Calculated properties

Crystal	Case	Theory	Remark	Result
loss of one H atom from adsorbed AlH3Cl to the Al/Rh-terminated RhAl(110) surface, leaving AlH2Cl* and H*	-	rev-vdW-DF2	this method missed its lab check	forward barrier Ea,fwd, referenced to the adsorbed reactant 0.06 eV
the reaction HCOOH* → CHOH* + O* on Rh(111) precovered with 6.0 Cl per nm²	1.01 nm² cell	rev-vdW-DF2	this method missed its lab check on clean surfaces' barriers	forward barrier Ea,fwd, referenced to the adsorbed reactant 1.57 eV; activation barrier for the back reaction starting from separately adsorbed products 0.75 eV; apparent activation barrier, referenced to the gas-phase reactant 0.88 eV; ETS(covered) − ETS(clean), both relative to the gas phase 0.59 eV
PtSi(011) surface reaction cyclo[C(CH3)(SiH2)CHCHCHCH]* → cyclo[C(CH3)(SiH)CHCHCHCH]* + H* (silicon termination, unit cell with b < a < c)	-	optB88-vdW//rev-vdW-DF2	the same calculation in rev-vdW-DF2 missed its lab check; the saddle has no imaginary mode on a rigid slab	forward barrier Ea,fwd, referenced to the adsorbed reactant 0.77 eV
AlH–N(CH3)3 bond cleavage in adsorbed AlH(N(CH3)3), leaving AlH* and N(CH3)3*, on the Al/Sc-terminated (111) surface of Al3Sc	-	rev-vdW-DF2	this method missed its lab check	forward barrier Ea,fwd, referenced to the adsorbed reactant 0.58 eV
dissociation of adsorbed CH2C(CH)CH2 into adsorbed CH2C(C)CH2 and H on Ru(0001)	-	r2SCAN+rVV10//rev-vdW-DF2	the same calculation in rev-vdW-DF2 missed its lab check	forward barrier Ea,fwd, referenced to the adsorbed reactant 0.26 eV
formation of C2H4* and H* from C2H5* on the Co/Si-terminated CoSi(100) slab at an initial coverage of 15.4 Si* per nm²	1.17 nm² cell	r2SCAN+rVV10//rev-vdW-DF2	the same calculation in rev-vdW-DF2 missed its lab check on clean surfaces' barriers; the surface itself rearranges; the layer rearranges into a higher form than its reference, and a lower one may exist; the energy of spin polarization is rev-vdW-DF2's; the slab's lower magnetic state isn't used	forward barrier Ea,fwd, referenced to the adsorbed reactant 1.82 eV; activation barrier for the back reaction starting from separately adsorbed products 2.04 eV
decomposition of adsorbed CCCH(O)O to adsorbed HCOO and adsorbed C2 on the Mo(321) surface	-	optB88-vdW//rev-vdW-DF2	the same calculation in rev-vdW-DF2 missed its lab check	forward barrier Ea,fwd, referenced to the adsorbed reactant 0.37 eV
dissociation of adsorbed SiHOH into adsorbed OH and SiH on the Si-terminated Mo3Si(110) surface	-	r2SCAN+rVV10//rev-vdW-DF2	the same calculation in rev-vdW-DF2 missed its lab check	forward barrier Ea,fwd, referenced to the adsorbed reactant 0.55 eV
AlH(CH3)2F(ads) → Al(CH3)2F(ads) + H(ads) on Al-terminated RuAl(100)	-	r2SCAN+rVV10//rev-vdW-DF2	the same calculation in rev-vdW-DF2 missed its lab check; only an estimate, as no saddle converged	forward barrier Ea,fwd, referenced to the adsorbed reactant 0.85 eV
the reaction Al(C2H5)3* → Al(C2H5)2* + C2H5* on Al/Ni-terminated NiAl(110) precovered with 6.4 CO per nm²	0.94 nm² cell	RPBE//rev-vdW-DF2	the saddle has no imaginary mode on a rigid slab; the reactant is unbound in this method, so this means little	forward barrier Ea,fwd, referenced to the adsorbed reactant 1.24 eV
reaction NbCp(CO)4* → Nb(cyclo[CCHCHCHCH])(CO)4* + H* on Si-terminated NbSi2(10-12) precovered with 15.6 Nb per nm²	2.05 nm² cell	rev-vdW-DF2	this method missed its lab check on clean surfaces' barriers; the surface itself rearranges; it may split as it lands; the barrier may be too high, as the path starts above the reactants' lowest state	forward barrier Ea,fwd, referenced to the adsorbed reactant 2.07 eV
SiCl2F* → SiCl2* + F* on the Ni/Si-terminated NiSi(010) surface (lattice parameters b < a < c)	-	optB88-vdW//rev-vdW-DF2	the same calculation in rev-vdW-DF2 missed its lab check	forward barrier Ea,fwd, referenced to the adsorbed reactant 0.44 eV
the reaction Al(CH2CHCH2)Cl* → AlCl* + CH2CHCH2* on Al/Ir-terminated IrAl(110)	-	r2SCAN+rVV10//rev-vdW-DF2	the same calculation in rev-vdW-DF2 missed its lab check	forward barrier Ea,fwd, referenced to the adsorbed reactant 0.30 eV
reaction AlH(CH3CH(CH3)O)* → Al(CH3CH(CH3)O)* + H* on Al-terminated Al3Ti(110)	-	optB88-vdW//rev-vdW-DF2	the same calculation in rev-vdW-DF2 missed its lab check	forward barrier Ea,fwd, referenced to the adsorbed reactant 0.89 eV
bond cleavage in NHN* yielding N2* and H* on the Mo/N-terminated (001) facet of β-phase Mo2N	-	RPBE//rev-vdW-DF2	-	forward barrier Ea,fwd, referenced to the adsorbed reactant 0.94 eV
the reaction Ir(MeCp)(chd)* → Ir(chd)* + (MeCp)* on Ir(111)	chd: 1,3-cyclohexadiene	r2SCAN+rVV10//rev-vdW-DF2	the same calculation in rev-vdW-DF2 missed its lab check; the path may rise further; only an estimate, as no saddle converged	forward barrier Ea,fwd, referenced to the adsorbed reactant 0.25 eV; apparent activation barrier, referenced to the gas-phase reactant -1.32 eV
the reaction CH2C* → CH2* + C* on Cu(111)	-	r2SCAN+rVV10//rev-vdW-DF2	the same calculation in rev-vdW-DF2 missed its lab check	forward barrier Ea,fwd, referenced to the adsorbed reactant 2.49 eV
decomposition SiI2* → SiI* + I* over MnP-structured RhSi (011), Si termination, axes b < a < c	-	optB88-vdW//rev-vdW-DF2	the same calculation in rev-vdW-DF2 missed its lab check	forward barrier Ea,fwd, referenced to the adsorbed reactant 0.33 eV; apparent activation barrier, referenced to the gas-phase reactant -2.65 eV
the reaction CCHCHC* → CHCHC* + C* on Si-terminated C49-TiSi2(021) (axes a < c < b)	-	r2SCAN+rVV10//rev-vdW-DF2	the same calculation in rev-vdW-DF2 missed its lab check	forward barrier Ea,fwd, referenced to the adsorbed reactant 1.48 eV
the reaction Ti(NH2)F3* → TiF3* + NH2* on N/Ti-terminated TiN(100)	-	r2SCAN+rVV10//rev-vdW-DF2	the same calculation in rev-vdW-DF2 missed its lab check	forward barrier Ea,fwd, referenced to the adsorbed reactant 2.06 eV
reaction Ta((CH3)3CNH)(NH)* → Ta((CH3)3CNH2)N* on N-terminated ε-TaN(10-11)	-	r2SCAN+rVV10//rev-vdW-DF2	the same calculation in rev-vdW-DF2 missed its lab check	forward barrier Ea,fwd, referenced to the adsorbed reactant 1.81 eV
the reaction SiClOH* → SiOH* + Cl* on Ru/Si-terminated CsCl-type RuSi(110)	-	r2SCAN+rVV10//rev-vdW-DF2	the same calculation in rev-vdW-DF2 missed its lab check	forward barrier Ea,fwd, referenced to the adsorbed reactant 0.60 eV
cyclo[CH2CH2CHCHCH](ad) → HCp(ad) + H(ad) on TaSi2(10-12) (Si-terminated)	-	RPBE//rev-vdW-DF2	-	forward barrier Ea,fwd, referenced to the adsorbed reactant 1.01 eV
Si3H8_ad → SiH3SiH2SiH2_ad + H_ad on δ-Ni2Si (100) (Ni-terminated, axes b < a < c)	-	r2SCAN+rVV10//rev-vdW-DF2	the same calculation in rev-vdW-DF2 missed its lab check; an adsorbate has partly split; the barrier may be too low, as DFT didn't follow the whole path; it probably has a faster way to split	forward barrier Ea,fwd, referenced to the adsorbed reactant 0.02 eV